{"formula": "bare hexagonal La2O3(0001)", "case": "ordered monolayer of the alcohol C10H5F17O (R-OH → RO* + H*, R = 1H,1H,2H,2H-perfluorodecyl, H* on a surface anion), 2-molecule cell, 2.99 molecules/nm²", "xc": "BEEF-vdW on rev-vdW-DF2 geometries", "remark": "this kind of calculation missed its lab check; such changes were mostly too negative; includes a rearrangement of the surface", "change in work function on coating (the step in the vacuum level, with no band bending) [eV]": -0.38}
{"formula": "β-Si3N4(0001) termination carrying 6.0 OH + 6.0 NH per nm²", "case": "Si atom (bonded to 3 Cl and Si) of intact adsorbed Si2Cl6, θ = 0.67 nm⁻²", "xc": "r2SCAN ΔSCF on r2SCAN+rVV10 geometries", "remark": "its lab check passed, but had no case like this; the surface is metastable, as it has a lower form; partly dissociated, with a bond stretched by over 18%; a bond of the surface opens", "core-level Si 2p3/2 binding energy (from the vacuum level of the adsorbate-free surface, calibrated to one measured line) [eV]": 108.10, "core-level Si 2p3/2 binding-energy shift (relative to the substrate's own line) [eV]": 1.01, "initial-state part of the Si 2p3/2 shift (relative to the substrate's own line) [eV]": 0.95, "final-state (screening) part of the Si 2p3/2 shift (relative to the substrate's own line) [eV]": 0.06}
{"formula": "niobium disilicide", "sg": "P6_222, no. 180", "case": "C interstitial defect (C_i), most favorable C site, 4-fold coordinated by Si, μ_C = μ(diamond)", "xc": "r2SCAN meta-GGA", "remark": "not checked against measurements", "solution energy (without zero-point energy) [eV]": 2.78}
{"formula": "Cl on O's site in amorphous In-Ga-Zn oxide (In:Ga:Zn = 3:2:1)", "case": "at an O site originally bonded to Ga at 1.88 Å, Zn at 1.98 Å, In at 2.36 Å, In at 2.58 Å", "xc": "HSE06 hybrid DFT", "remark": "a learned potential made the glass; not checked against measurements; one site in one model", "Fermi level, counted upwards from the conduction band minimum, at which the ion takes two electrons and parts into a neutral O vacancy and a distant ion (charge +1) [eV]": 1.05}
{"formula": "hafnium zirconate", "sg": "Pc, no. 7", "case": "Zn-on-Hf substitution (Zn_Hf), spin-polarized, total moment 1 μB at charge state -1 and 0 μB at charge state -2", "xc": "HSE06 hybrid DFT", "remark": "one charge is never the lowest (negative U)", "transition level above valence band (-1/-2) [eV]": 1.03, "transition level below conduction band (-1/-2) [eV]": 4.59}
{"formula": "the intermediate in the aqueous cleavage of the Si-N bond of Si(OSiH3)3-NHSiH3 (a cluster model of silicon oxynitride) by OH⁻ with N(CH3)4⁺", "case": "3 further explicit waters, etchant at 1 mol/L, its parts already together, associative path; at this point: adduct", "xc": "ωB97M-V/SMD//B3LYP-D4", "Si-N Wiberg bond order (bond to the leaving group)": 0.71, "intrinsic atomic orbital charge on the central Si [e]": 1.80, "intrinsic atomic orbital charge on the leaving N [e]": -1.16}
{"formula": "Hf2Si2O5N2 with an amorphous structure", "case": "one N2 molecule, at rest in the lowest-energy site of one cell, centered 2.57 Å from the nearest atom of the pristine glass, shortest contact N–O 2.50 Å", "xc": "r2SCAN+rVV10", "remark": "a learned potential made the glass", "harmonic wavenumber of the guest with the glass held still (highest mode) [cm-1]": 2450, "harmonic wavenumber of the guest with the glass held still (2nd highest mode) [cm-1]": 320, "harmonic wavenumber of the guest with the glass held still (3rd highest mode) [cm-1]": 300, "harmonic wavenumber of the guest with the glass held still (4th highest mode) [cm-1]": 240, "harmonic wavenumber of the guest with the glass held still (5th highest mode) [cm-1]": 190, "harmonic wavenumber of the guest with the glass held still (6th highest mode) [cm-1]": 140}
{"formula": "Janus monolayer Ge2STe of SnS type with Ge–S in the top sublayer and Ge–Te in the bottom sublayer", "case": "paraelectric phase, on the ferroelectric lattice", "xc": "HSE06 on r2SCAN+rVV10 geometries", "remark": "not checked against measurements", "energy relative to the polar form [meV per 4-atom cell]": 494.91}
{"formula": "amorphous mixed oxide of indium, gallium and zinc in the atomic proportions 1:3:6", "case": "O atom (bonded to 1 In, 1 Ga and 1 Zn; 3.85 Å from the defect) at interstitial H (charge -1; as a hydroxyl; nearest metals Zn at 2.4 Å, Ga at 2.4 Å, Ga at 2.6 Å, Ga at 2.8 Å and Zn at 3.1 Å)", "xc": "r2SCAN meta-GGA", "remark": "not checked against measurements; a learned potential made the glass; metals trap two of the electrons, and in HSE06 such forms are almost never as stable as charge +1; without the cell's charged background, about 0.2 eV higher per unit of positive charge; with the core hole its sign may differ", "initial-state O 1s binding-energy shift (relative to its element's mean in the defect-free film) [eV]": -0.48, "initial-state O 1s binding-energy shift (relative to the same atom without the defect) [eV]": 0.02}
{"formula": "SiO2/Si0.75Ge0.25(001) strained to Si", "case": "Si dangling bond (backed by two Si and one Ge, a model of the Pb1 centre) near the interface, 1.0 Å into the Si0.75Ge0.25 from interface 1, total charge 0, reaction: Si-H + HCl → Si-Cl + H2", "xc": "r2SCAN meta-GGA", "remark": "one path at one site in one model; not checked against measurements", "forward barrier [eV]": 1.12, "reverse barrier [eV]": 0.92, "reaction energy (final less initial state) [eV]": 0.20}
{"formula": "antipolar orthorhombic (Pbca) ZrO2 with C on 3.12% of the anion sites and compensating vacancies on 3.12% of the O sites", "case": "stress-free, Zr32C2O60 cell", "xc": "r2SCAN meta-GGA", "remark": "not checked against measurements", "energy relative to the polar Pca21 phase [meV per formula unit]": -3.4}
{"formula": "monoclinic hafnium dioxide", "sg": "P2_1/c, no. 14", "case": "N interstitial defect adjacent to a Ti-on-Hf substitution (N_i–Ti_Hf), total spin moment of 0 μB in the +1 charge state and 1 μB in the 0 charge state, with a metastable structure in the 0 charge state", "xc": "r2SCAN meta-GGA", "remark": "one charge is never the lowest (negative U)", "mass-weighted displacement ΔQ between the charge states (+1/0) [amu^½ Å]": 1.55, "largest displacement of an atom between the charge states (+1/0) [Å]": 0.11}
{"formula": "H-covered Si(111) with one adatom bound to each topmost Si", "case": "etch step (*Si)3SiI + HI(g) → (*Si)2SiI2 + *SiH (HI breaking the Si-Si back bond), lateral cell size: 1.15 nm²", "xc": "HSE06-D3(BJ)//r2SCAN+rVV10 with a CCSD(T) cluster correction", "remark": "r2SCAN+rVV10 missed its lab check on barriers", "activation barrier (from the adsorbed state) [eV]": 2.29, "transition-state energy (relative to the separated reactants) [eV]": 2.06, "reverse barrier [eV]": 1.36, "overall barrier (largest rise from any state to a later one) [eV]": 2.29}
{"formula": "CH3O adsorbed on Ru(0001) already carrying 5.9 Cl adatoms per square nanometre", "case": "periodic surface cell of 1.02 square nanometres", "xc": "rev-vdW-DF2", "net Bader charge on the adsorbate [e]": -0.43, "work function change on adsorption [eV]": -0.32, "highest harmonic wavenumber of the adsorbate [cm-1]": 3019}
{"formula": "wurtzite zinc(II) oxide", "case": "Sn-on-Zn substitution adjacent to a Mg-on-Zn substitution (Sn_Zn–Mg_Zn), charge +1, spin 1/2, about Cs symmetry, nucleus: Mg with 4 O at 1.94 to 2.02 Å, part of the defect, 3.3 Å from the atom with the most spin", "xc": "DD-PBE0 on HSE06 geometries", "remark": "probably depends on the cell's size", "quadrupole coupling eQVzz/h of ²⁵Mg [MHz]": 7.80, "net spin on the atom (in its Voronoi cell) [electrons]": 0.006}
{"formula": "CoSi2(111) (bare, Si-Co-Si termination)", "case": "C atom (in a molecule with no bond to the surface; bonded to 3 H and C; one of 3 alike) of intact adsorbed GaEt3, θ = 0.91 nm⁻²", "xc": "r2SCAN on r2SCAN+rVV10 geometries", "remark": "at best metastable, as a reacted form is lower", "Bader charge of C (ground state) [e]": 0.06, "Bader charge of C (with the core hole, counting its charge) [e]": -1.07, "adsorbate's gain of Bader electrons with the core hole (which overstates the charge transfer)": 0.38}
{"formula": "the reaction CHCCCO* → CHCC* + CO* on Ir(100)", "xc": "harmonic transition-state theory on r2SCAN+rVV10//rev-vdW-DF2", "remark": "the same calculation in rev-vdW-DF2 missed its lab check on barriers", "log10 of the forward rate constant in s⁻¹ (200 °C)": 8.9, "log10 of the forward rate constant in s⁻¹ (300 °C)": 9.7, "log10 of the forward rate constant in s⁻¹ (400 °C)": 10.3, "log10 of the backward rate constant in s⁻¹ (300 °C, per site at unit coverages)": 2.1}
{"formula": "Ni(dmap)2 adsorbed on Ni/Si-terminated NiSi(111) precovered with 13.0 Si per nm²", "case": "1.54 nm² cell, dmap: 1-dimethylamino-2-propoxide", "xc": "rev-vdW-DF2", "remark": "the search may have missed a lower arrangement of the layer", "net Bader charge on the adsorbate [e]": -0.11, "work function change on adsorption [eV]": -1.44, "highest harmonic wavenumber of the adsorbate [cm-1]": 3069}
{"formula": "SiH3N(CH3)2 on CH3-covered C54 TiSi2(111) (Si-terminated, initially 8.8 CH3/nm²)", "case": "periodic surface cell of 1.36 square nanometres", "xc": "RPBE//rev-vdW-DF2", "remark": "the same calculation in rev-vdW-DF2 missed its lab check on clean surfaces; the surface itself rearranges; an adsorbed state may be short-lived; it may split as it lands; may include a further rebuilding of the surface; it binds differently on the clean surface", "change in adsorption energy from the clean surface (positive if weaker) [eV]": 0.24}
{"formula": "Ge(100)-p(2×2) (clean, buckled dimers)", "case": "C atom (bonded to 2 C and O) of intact adsorbed hexafluoroacetylacetone (enol), θ = 0.78 nm⁻²", "xc": "HSE06 ΔSCF on r2SCAN+rVV10 geometries", "remark": "not checked against measurements; less sure, as electrons probably drifted into a level that the hole pulls down", "core-level C 1s binding-energy shift (relative to C bonded to O and 2 C in gaseous Hhfac, 1.23, 1.43 and 1.54 Å from its heavy neighbours) [eV]": -3.73}
{"formula": "wurtzite GaN", "sg": "P63mc", "case": "Fe on Ga's site next to O on N's site, charge 0, spin 2, about Cs symmetry, nucleus: N with 3 Ga at 1.90 to 1.92 Å and 1 Fe at 2.07 Å, 2.07 Å from the atom with the most spin", "xc": "DD-PBE0 on HSE06 geometries", "isotropic ¹⁴N hyperfine coupling a [MHz]": 3.24, "axial ¹⁴N hyperfine coupling b (A∥ = a + 2b) [MHz]": 0.63, "quadrupole coupling eQVzz/h of ¹⁴N [MHz]": -1.07, "net spin on the atom (in its Voronoi cell) [electrons]": 0.054}
{"formula": "oxidation of the Ga–As bond in the GaAs cluster model Ga(OH)2(H2O)-AsH2 by H2O2 in aqueous solution", "case": "3 additional explicit water molecules, 1 M etchant, stepwise oxidation", "xc": "ωB97M-V/SMD//B3LYP-D4", "remark": "this method missed its lab check; B3LYP-D4 and ωB97M-V disagree, so the saddle may be misplaced; probably too high, as this functional overestimates saddles with a long O-O bond; the metal has fewer neighbors than in many solids, so may react far more easily than its film; the metal may hold too few waters; ωB97M-V's barriers on metals are below measured ones", "log10 of the Eyring rate per bond in s⁻¹ (25 °C, 1 mol/L of etchant)": -8.3}
{"formula": "4H-carborundum", "sg": "P6_3mc, no. 186", "case": "vanadium-on-Si substitution adjacent to a Si-on-C antisite defect, 4H polytype, charge +2, spin 1/2, on the hexagonal site of C and the hexagonal site of Si, about Cs symmetry, nucleus: V with 4 C at 2.14 to 2.39 Å and 6 Si at 2.17 to 2.64 Å, part of the defect and with the most spin", "xc": "HSE06 hybrid DFT", "remark": "not checked against measurements", "quadrupole coupling eQVzz/h of ⁵¹V [MHz]": -5.42, "field-gradient asymmetry η": 0.14}
{"formula": "amorphous SiO2 with one OH group to six Si, containing one interstitial Rh atom", "case": "in charge state +1, mean value across supercells", "xc": "PBEsol on r2SCAN geometries", "remark": "not checked against measurements; the glass is a bond-switching model", "barrier to migrate 10 Å from its lowest site [eV]": 0.88}
{"formula": "transition state of the gas-phase silylation Co(EtCp)2 + SiH4 → Co(EtCp)(SiH3) + EtCpH", "case": "doublet path; EtCpH: 1-ethylcyclopentadiene", "xc": "ωB97X-D3(BJ)", "magnitude of the imaginary frequency [cm-1]": 1035, "Co-H distance (additional bond between the two reactants) [Å]": 1.59, "Co-H Mayer bond order (additional bond between the two reactants)": 0.41, "total Hirshfeld charge on the first reactant's atoms [e]": 0.07, "net spin population on the first reactant's atoms": 1.06}
{"formula": "monoclinic ZrO2", "sg": "P21/c", "case": "Mg on Zr's site, net spin 2 μB at charge +2 and 1 μB at charge +1", "xc": "DD-r2SCAN", "remark": "the same atoms are lower as another defect; the host itself traps this carrier about as well", "transition level above valence band (+2/+1) [eV]": 0.66, "transition level below conduction band (+2/+1) [eV]": 5.35}
{"formula": "non-crystalline In-Ga oxide of metal composition In:Ga = 1:2", "case": "O atom (bonded to 3 Ga at 1.84 to 1.88 Å), sample 4, generated by quenching, no defect introduced", "xc": "r2SCAN meta-GGA", "remark": "such values missed their lab check; a learned potential made the glass", "quadrupole coupling C_Q of ¹⁷O [MHz]": 5.73, "field-gradient asymmetry η": 0.20}
{"formula": "MoOBr* dissociation to MoBr* and O* on the Mo/N termination of β-Mo2N(001)", "xc": "harmonic transition-state theory on r2SCAN+rVV10//rev-vdW-DF2", "remark": "the same calculation in rev-vdW-DF2 missed its lab check on barriers", "log10 of the forward rate constant in s⁻¹ (200 °C)": -5.5, "log10 of the forward rate constant in s⁻¹ (300 °C)": -2.2, "log10 of the forward rate constant in s⁻¹ (400 °C)": 0.0, "log10 of the backward rate constant in s⁻¹ (300 °C, per site at unit coverages)": 9.1}
{"formula": "the gas-phase ligand exchange TaH2Br3 + SiH4 → TaH3Br2 + SiH3Br", "xc": "ωB97X-D3(BJ)", "Ta-Br distance (reacting bond in the first reactant) [Å]": 2.41, "Ta-Br Mayer bond order (reacting bond in the first reactant)": 1.18, "Hirshfeld charge on the Ta in the first reactant [e]": 0.48, "Si-H distance (reacting bond in the second reactant) [Å]": 1.48, "Si-H Mayer bond order (reacting bond in the second reactant)": 0.96, "Hirshfeld charge on the Si in the second reactant [e]": 0.29}
{"formula": "gaseous AlCl3(NHMe2)", "case": "name: trichloro(dimethylamine)aluminium", "xc": "binary-encounter-Bethe (BEB) theory on G0W0 levels//ωB97X-D3(BJ)", "remark": "not checked against measurements", "electron energy at the peak of the ionization cross section [eV]": 70}
{"formula": "clean (0001)-oriented α-Al2O3 surface", "case": "C atom (bonded to H, 2 C and Ru; one of 8 alike) of intact adsorbed Ru(EtCp)2, θ = 0.73 nm⁻²", "xc": "r2SCAN ΔSCF on r2SCAN+rVV10 geometries", "remark": "not checked against measurements", "core-level C 1s binding-energy shift (relative to C bonded to H, 2 C and Ru in gaseous Ru(EtCp)2, a mean over 8 such atoms) [eV]": 0.34, "initial-state part of the C 1s shift (relative to C bonded to H, 2 C and Ru in gaseous Ru(EtCp)2, a mean over 8 such atoms) [eV]": 1.11, "final-state (screening) part of the C 1s shift (relative to C bonded to H, 2 C and Ru in gaseous Ru(EtCp)2, a mean over 8 such atoms) [eV]": -0.77}
{"formula": "monoclinic gallia", "case": "Zn-on-Ga substitution adjacent to a Si-on-Ga substitution (Zn_Ga–Si_Ga), charge +1, spin 1/2, on the Ga site with 4 O at a mean 1.84 Å and the Ga site with 4 O at a mean 1.84 Å, about C1 symmetry, nucleus: Zn with 4 O at 1.88 to 2.02 Å, part of the defect, 2.02 Å from the atom with the most spin", "xc": "r2SCAN on HSE06 geometries", "quadrupole coupling eQVzz/h of ⁶⁷Zn [MHz]": -24.8, "net spin on the atom (in its Voronoi cell) [electrons]": 0.010}